When anatase TiO2 with 1 Te for Ti in 8 formula units (stress-free, space group Cm) is calculated with DFT-PBEsol (remark: not checked against measurements), the lowest Γ-point optical phonon frequency (24-atom cell, no LO-TO splitting) is 50 cm⁻¹ and the frequency of the hardest optical Γ mode in the 24-atom cell with no LO-TO correction is 786 cm⁻¹.

When TiO2 in its anatase form ((101)-oriented film under -1% biaxial strain, space group C2/m) is calculated with DFT-PBEsol (remark: not checked against measurements), the lowest Γ-point optical phonon frequency (24-atom cell, no LO-TO splitting) is 62 cm⁻¹ and the frequency of the hardest optical Γ mode in the 24-atom cell with no LO-TO correction is 818 cm⁻¹.

We ran DFT-PBEsol on rutile TiO2 with 2 Al for Ti and 1 O vacancy in 8 formula units (lowest arrangement found, (101) film strained 50% of the way to the lattice of IrO2, space group P1) (remark: not checked against measurements) and found that its lowest Γ-point optical phonon frequency (23-atom cell, no LO-TO splitting) is 92 cm⁻¹ and its frequency of the hardest optical Γ mode in the 23-atom cell with no LO-TO correction is 851 cm⁻¹.

When Ruddlesden-Popper Ba3Ti2O7 ((001) film at 0% biaxial strain, space group Fmm2) is calculated with DFT-PBEsol (remark: not checked against measurements), the lowest Γ-point optical phonon frequency (24-atom cell, no LO-TO splitting) is 76 cm⁻¹ and the frequency of the hardest optical Γ mode in the 24-atom cell with no LO-TO correction is 741 cm⁻¹.

When aluminum-doped TiO2 anatase with interstitial lithium (1 Al in place of Ti and 1 Li_int in 8 formula units) (most stable configuration found, fully relaxed cell, P222 symmetry) is calculated with DFT-PBEsol (remark: not checked against measurements), the lowest Γ-point optical phonon frequency (25-atom cell, no LO-TO splitting) is 77 cm⁻¹ and the frequency of the hardest optical Γ mode in the 25-atom cell with no LO-TO correction is 804 cm⁻¹.

We ran DFT-PBEsol on Ruddlesden-Popper-type Ca2HfO4 (stress-free, space group Pbca) (remark: not checked against measurements) and found that its lowest Γ-point optical phonon frequency (28-atom cell, no LO-TO splitting) is 65 cm⁻¹ and its frequency of the hardest optical Γ mode in the 28-atom cell with no LO-TO correction is 753 cm⁻¹.

We ran DFT-PBEsol on Ruddlesden-Popper-type Ca2ZrO4 (Pbca (No. 61), (001) film strained biaxially by +2%) (remark: not checked against measurements) and found that its lowest Γ-point optical phonon frequency (28-atom cell, no LO-TO splitting) is 79 cm⁻¹ and its frequency of the hardest optical Γ mode in the 28-atom cell with no LO-TO correction is 689 cm⁻¹.

We ran DFT-PBEsol on a perovskite cell of 8 CaTiO3 units with 3 of its titanium atoms replaced by hafnium (one quasirandom arrangement, vanishing stress tensor, sp. gr. P1) (remark: not checked against measurements) and found that its lowest Γ-point optical phonon frequency (40-atom cell, no LO-TO splitting) is 81 cm⁻¹ and its frequency of the hardest optical Γ mode in the 40-atom cell with no LO-TO correction is 817 cm⁻¹.

When rutile-structured TiO2 with Ti-site co-substitution of 1 Lu and 1 Ta per 8-f.u. supercell (lowest-energy arrangement identified, zero stress, space group Cm (No. 8)) is calculated with DFT-PBEsol (remark: not checked against measurements; its symmetry isn't settled), the lowest Γ-point optical phonon frequency (24-atom cell, no LO-TO splitting) is 13 cm⁻¹ and the frequency of the hardest optical Γ mode in the 24-atom cell with no LO-TO correction is 831 cm⁻¹.

We ran DFT-PBEsol on Ruddlesden-Popper Sr3Sn2O7 (stress-free, space group Cmc21) (remark: not checked against measurements) and found that its lowest Γ-point optical phonon frequency (24-atom cell, no LO-TO splitting) is 81 cm⁻¹ and its frequency of the hardest optical Γ mode in the 24-atom cell with no LO-TO correction is 714 cm⁻¹.

We ran DFT-PBEsol on rutile TiO2 with 1 W for Ti and 2 N for O in 8 formula units (lowest arrangement found, stress-free, space group Cm) (remark: not checked against measurements) and found that its lowest Γ-point optical phonon frequency (24-atom cell, no LO-TO splitting) is 36 cm⁻¹ and its frequency of the hardest optical Γ mode in the 24-atom cell with no LO-TO correction is 1008 cm⁻¹.

When rutile TiO2 with 2 Al_Ti and 1 V_O per 16-f.u. cell (most energetically favorable configuration examined, (100) film epitaxially constrained to the RuO2 lattice, symmetry P1) is calculated with DFT-PBEsol (remark: not checked against measurements; the rutile cell can't hold a distortion that may lower it), the lowest Γ-point optical phonon frequency (47-atom cell, no LO-TO splitting) is 54 cm⁻¹ and the frequency of the hardest optical Γ mode in the 47-atom cell with no LO-TO correction is 872 cm⁻¹.

We ran DFT-PBEsol on Y-substituted BaTiO3 perovskite (2 Y replacing Ti, 1 O vacancy, 8-f.u. cell) (most stable configuration found, fully relaxed cell, P1 symmetry) (remark: not checked against measurements) and found that its lowest Γ-point optical phonon frequency (39-atom cell, no LO-TO splitting) is 72 cm⁻¹ and its frequency of the hardest optical Γ mode in the 39-atom cell with no LO-TO correction is 821 cm⁻¹.

We ran DFT-PBEsol on SrCeO3 with the perovskite structure (sp. gr. Pnma, zero external stress) (remark: not checked against measurements) and found that its lowest Γ-point optical phonon frequency (20-atom cell, no LO-TO splitting) is 72 cm⁻¹ and its frequency of the hardest optical Γ mode in the 20-atom cell with no LO-TO correction is 646 cm⁻¹.

We ran DFT-PBEsol on rutile-structured TiO2 with Ti-site co-substitution of 4 Ga and 4 Ta per 8-f.u. supercell (most stable configuration found, cell and ions fully relaxed, P-421m symmetry) (remark: not checked against measurements) and found that its lowest Γ-point optical phonon frequency (24-atom cell, no LO-TO splitting) is 51 cm⁻¹ and its frequency of the hardest optical Γ mode in the 24-atom cell with no LO-TO correction is 855 cm⁻¹.

We ran DFT-PBEsol on a (001) superlattice of rutile TiO2 and GeO2 (3 and 3 cation planes in turn, stress-free, space group Amm2) (remark: not checked against measurements) and found that its lowest Γ-point optical phonon frequency (36-atom cell, no LO-TO splitting) is 70 cm⁻¹ and its frequency of the hardest optical Γ mode in the 36-atom cell with no LO-TO correction is 808 cm⁻¹.

We ran DFT-PBEsol on rutile-structured TiO2 with Ti-site co-substitution of 1 La and 1 V per 8-f.u. supercell (most stable configuration found, fully relaxed cell, P1 symmetry) (remark: not checked against measurements; the rutile cell is partly reconstructed) and found that its lowest Γ-point optical phonon frequency (24-atom cell, no LO-TO splitting) is 53 cm⁻¹ and its frequency of the hardest optical Γ mode in the 24-atom cell with no LO-TO correction is 866 cm⁻¹.

We ran DFT-PBEsol on Sr2TiO4 in the Ruddlesden-Popper structure with 1 substitutional Pb on the Sr sublattice per 4-formula-unit cell (stress-free, space group Cm) (remark: not checked against measurements) and found that its lowest Γ-point optical phonon frequency (28-atom cell, no LO-TO splitting) is 63 cm⁻¹ and its frequency of the hardest optical Γ mode in the 28-atom cell with no LO-TO correction is 810 cm⁻¹.

When LaScO3 with the perovskite structure ((001)-oriented film under -2% biaxial strain, space group P21/m) is calculated with DFT-PBEsol (remark: not checked against measurements), the lowest Γ-point optical phonon frequency (20-atom cell, no LO-TO splitting) is 91 cm⁻¹ and the frequency of the hardest optical Γ mode in the 20-atom cell with no LO-TO correction is 688 cm⁻¹.

When TiO2:Sn (rutile, 1 Sn_Ti in 8 f.u.) ((101) epi layer, fully strained to MoO2, sp. gr. P1) is calculated with DFT-PBEsol (remark: not checked against measurements; for one orientation of the dopants), the lowest Γ-point optical phonon frequency (24-atom cell, no LO-TO splitting) is 72 cm⁻¹ and the frequency of the hardest optical Γ mode in the 24-atom cell with no LO-TO correction is 761 cm⁻¹.

When the 8-formula-unit perovskite BaTiO3 cell containing 1 Mg and 2 Ta in place of Ti atoms (lowest-energy arrangement identified, zero stress, space group Cm (No. 8)) is calculated with DFT-PBEsol (remark: not checked against measurements), the lowest Γ-point optical phonon frequency (40-atom cell, no LO-TO splitting) is 86 cm⁻¹ and the frequency of the hardest optical Γ mode in the 40-atom cell with no LO-TO correction is 803 cm⁻¹.

We ran DFT-PBEsol on nitrogen-doped TiO2 anatase with interstitial hydrogen (1 N in place of O and 1 H_int in 8 formula units) (lowest-energy arrangement identified, zero stress, space group Cm (No. 8)) (remark: not checked against measurements) and found that its lowest Γ-point optical phonon frequency (25-atom cell, no LO-TO splitting) is 67 cm⁻¹ and its frequency of the hardest optical Γ mode in the 25-atom cell with no LO-TO correction is 3210 cm⁻¹.

When rutile TiO2 ((100) film strained 50% of the way to the lattice of RhO2, space group Pnn2) is calculated with DFT-PBEsol (remark: not checked against measurements), the lowest Γ-point optical phonon frequency (24-atom cell, no LO-TO splitting) is 51 cm⁻¹ and the frequency of the hardest optical Γ mode in the 24-atom cell with no LO-TO correction is 804 cm⁻¹.

When a rutile TiO2/SnO2 (100) superlattice (2 then 2 cation planes per repeat, zero-stress cell, Pc (No. 7)) is calculated with DFT-PBEsol (remark: not checked against measurements), the lowest Γ-point optical phonon frequency (24-atom cell, no LO-TO splitting) is 103 cm⁻¹ and the frequency of the hardest optical Γ mode in the 24-atom cell with no LO-TO correction is 788 cm⁻¹.